We ran r2SCAN+rVV10 on the reaction O-H* + SiH2I2 → O-SiH2I* + HI (first ligand exchange) on hydroxyl-covered α-Al2O3(0001) surface bearing 15.3 bridging OH groups nm⁻² (1.37 nm² simulation cell) and found that its zero-point correction to the adsorption energy before reaction is 0.03 eV and its zero-point correction to the reaction energy (from the separated reactants to the separated products) is -0.13 eV.
We ran PW6B95-D3(BJ)//ωB97X-D3(BJ) on the bimolecular oxidative-addition reaction between W(CO)5(g) and SiH2Cl2(g) producing W(SiH2Cl)Cl(CO)5(g) (remark: the same calculation in ωB97M-V missed its lab check on transition metals' reaction enthalpies) and found that its reaction enthalpy at 298 K is -32.6 kJ/mol.
We ran PBEsol on HSE06 geometries on a vacancy of Sn next to interstitial H in rutile SnO2 (P42/mnm) (charge -2, spin 1/2, about C1 symmetry, nucleus: Sn with 6 O at 1.94 to 2.13 Å, 2.1 Å from the atom with the most spin) and found that its net spin on the atom (in its Voronoi cell) is -0.006 electrons.
We ran a collision-limit estimate on r2SCAN-D4//PBE0-D3(BJ) on the gas-phase reaction SbMe2Cl → SbMe2 + Cl (remark: not checked against measurements) and found that its log10 of an upper bound on the high-pressure rate constant in s⁻¹ (200 °C) is -21.8, its log10 of an upper bound on the high-pressure rate constant in s⁻¹ (300 °C) is -15.1 and its log10 of an upper bound on the high-pressure rate constant in s⁻¹ (400 °C) is -10.5.
When the process HfO2(g) + e⁻ → HfO(g) + O⁺(g) + 2e⁻ is calculated with B2GP-PLYP-D3(BJ)//ωB97X-D3(BJ) (remark: not checked against measurements), the thermochemical threshold energy at 0 K is 19.08 eV.
When the net ALD reaction MoF5(g) + 13/4 SiH3N(CH3)2(g) → MoSi2(s) + 13/2 H2(g) + 13/4 CH3NCH2(g) + 5/4 SiF4(g) is calculated with CCSD(T) with measured sublimation enthalpies and rev-vdW-DF2's formation energy of the solid, the reaction enthalpy at 298 K is -5.51 eV.
When copper (111) surface, bare before adsorption, with 18.2 × 10¹⁴ Cl atoms/cm² adsorbed (in-plane supercell area: 0.66 nm2) is calculated with r2SCAN+rVV10 (remark: a rebuilt layer, which a real surface needn't reach; r2SCAN+rVV10's magnetism here may be an artefact), the mean Bader charge before the modification (lifted surface Cu bonded to 3 Cl of the added atoms) is -0.03 e, the mean Bader charge after the modification (lifted surface Cu bonded to 3 Cl of the added atoms) is 0.67 e, the mean length of the intact back bonds to Cu before the modification (lifted surface Cu bonded to 3 Cl of the added atoms) is 2.517 Å and the mean length of the intact back bonds to Cu after the modification (lifted surface Cu bonded to 3 Cl of the added atoms) is 2.757 Å.
We ran DFT-r2SCAN on the fcc Cu(111) / melt-quenched TaN (≈ 10 Å) / fcc Cu(111) trilayer (lowest-energy of 3 small samples, listed bottom to top, close-packed rows parallel, both leads aligned) (remark: a learned potential made the glass) and found that its net Bader charge per area of the lower Cu is -3.5 e/nm², its net Bader charge per area of the TaN is 5.0 e/nm² and its net Bader charge per area of the upper Cu is -1.5 e/nm².
When a zinc substitutional on gallium in hexagonal GaN (net spin moment: 1 μB for charge 0, 0 μB for charge -1) is calculated with DFT-r2SCAN (remark: depends on the cell's size; such energies were too low in their lab check), the vertical emission energy if radiative (electron capture at charge 0) is 1.98 eV, the vertical photoionization energy (electron release from charge -1) is 2.34 eV and the vertical photoionization energy (hole release from charge 0) is 0.38 eV.
When the reaction O-H* + RuCp2 → O-Ru(C5H5)* + CpH (RuCp2 = bis(cyclopentadienyl)ruthenium) at a full inhibitor layer of acetic acid (bound by AcOH + OH* → C2H3O2* + H2O; 3.4 per nm²), less one molecule per cell, on a-SiO2 (4.1 OH/nm²) (in-plane cell area 1.45 nm², pressure of the gas 10 Pa) is calculated with transition-state theory on ωB97M-V//r2SCAN+rVV10 (remark: not checked against measurements; one patch of a glass that a learned potential made; the slab has a lower form; with estimated vibrations), the Arrhenius activation energy of the reaction from the adsorbed state (250 °C) is 2.58 eV, the log10 of the rate constant of the reaction from the adsorbed state in s⁻¹ (250 °C) is -13.3, the log10 of the reverse rate constant in s⁻¹ (250 °C) is 2.6, the Arrhenius activation energy of desorption of the gaseous product (250 °C) is 1.05 eV, the log10 of the rate constant of desorption of the gaseous product in s⁻¹ (250 °C) is 7.9 and the log10 of the reaction probability per collision (250 °C) is -23.9.
We ran rev-vdW-DF2 on r2SCAN+rVV10 geometries on one Y atom on free-standing monolayer 1T-SnS2 with one S vacancy in the upper face (remark: not checked against measurements; a trap on the path costs more to leave; from below, a trap on the path costs more to leave) and found that its barrier to pass through the sheet from where it lands (from above) is 0.53 eV and its barrier to pass through the sheet from where it lands (from below) is 1.19 eV.
We ran DFT-r2SCAN on an O atom (bonded to 3 In and 1 Ga; 2.78 Å from the defect) at interstitial H (charge +1; as a hydroxyl; nearest metals In at 2.6 Å, In at 2.6 Å, In at 2.8 Å, Ga at 3.3 Å and In at 3.3 Å) in amorphous InGaZnO4 (a-InGaZnO4) (remark: such values missed their lab check; a learned potential made the glass) and found that its quadrupole coupling C_Q of ¹⁷O is 1.99 MHz and its field-gradient asymmetry η is 0.17.
We ran r2SCAN-D4//ωB97X-D3(BJ) on gaseous AlBr2I (name: dibromoiodoaluminium) (remark: not checked against measurements) and found that its vertical electron affinity is 0.37 eV, its adiabatic electron affinity is 1.74 eV and its anion vertical detachment energy is 2.75 eV.
We ran HISS on a Si vacancy with added H near the interface of SiO2 on the polar faces of 4H-SiC (depth 3.2 Å in the 4H-SiC, SiO2 on Si-face (0001), interface 1) (remark: one site in one model; a metastable level in HSE06; the defect moves or rebonds away from this site; the same calculation in HSE06 missed its lab check) and found that its transition level above valence band of 4H-SiC (+2/+1) is 0.19 eV.
We ran ωB97X-D3(BJ) on gaseous Nb((CH3)3CN)(N(CH3)2)2(HCOO) and found that its dipole moment is 0.85 D.
We ran RPBE//rev-vdW-DF2 on the reaction RhCl(CO)2* → Rh(CO)2* + Cl* on Rh(111) and found that its activation barrier from the adsorbed reactant is 0.19 eV and its energy of the transition state relative to the gas-phase reactant is -1.73 eV.